Within HSE06 under pressure (with r2SCAN's cells and pressures), Rb<sub>34</sub>Sr<sub>7</sub>S<sub>24</sub> in P1, #1 is found to have a derivative of the minimum direct HSE06 bandgap with respect to ln V of -2.35 eV.
Cs<sub>2</sub>NiAs<sub>2</sub> in Cmcm, #63 was studied in r2SCAN+rVV10, where its rigidity modulus equals 11 GPa and its E-modulus equals 30 GPa.
Within r²SCAN, NaCaRh<sub>4</sub>As<sub>4</sub> in P4/mmm, #123 is found to have a crystallographic density D<sub>x</sub> of 6.83 g/cm³, a signed distance to the hull of all other phases (positive above) of 25 meV atom⁻¹, a crystal binding energy relative to isolated atoms of 4.36 eV per atom and a density of states at the Fermi level of 0.45 per eV per atom.
Pm<sub>4</sub>Lu<sub>2</sub>O<sub>9</sub> in C2/m, #12 was studied in r²SCAN, where its crystallographic density D<sub>x</sub> equals 8.15 g/cm³ and its signed distance to the hull of all other phases (positive above) equals 10 meV atom⁻¹.
Within r2SCAN+rVV10, CsRbCr2Cl6 in P4/mmm is found to have a calculated band gap of 0.00 eV.
Within r2SCAN+U, LiMnPd2O6 in C2/m is found to have a net magnetization of 0.00 Bohr magnetons per atom.
MnCrTe<sub>2</sub> in Pmma, #51 was studied in GGA-PBE, where its cell volume per atom equals 23.1 A^3/atom.
NiMnAl2O6 in R3 was studied in r2SCAN+U, where its rigidity modulus equals 136 GPa and its E-modulus equals 342 GPa.
Measurements on LaScO3 (Pnma) find a density of 5.786 g/cm³ (perovskite, from unit-cell volume). Within GGA-PBE, orthorhombic LaScO<sub>3</sub> is found to have a crystallographic density D<sub>x</sub> of 5.69 g/cm³, a signed distance to the hull of all other phases (positive above) of -31 meV atom⁻¹ and a crystal binding energy relative to isolated atoms of 7.06 eV per atom.
PtRhF<sub>6</sub> in P-1, #2 was studied in r²SCAN, where its cell volume per atom equals 12.4 A^3/atom.
Within r²SCAN, CaTmNiGe<sub>3</sub> in Pmmn, #59 is found to have a cell volume per atom of 19.4 A^3/atom.
Li<sub>2</sub>SrEuBi<sub>2</sub> in P-3m1, #164 was studied in r²SCAN (remark: the magnetic order is undecided), where its net magnetization equals 0.00 Bohr magnetons per atom.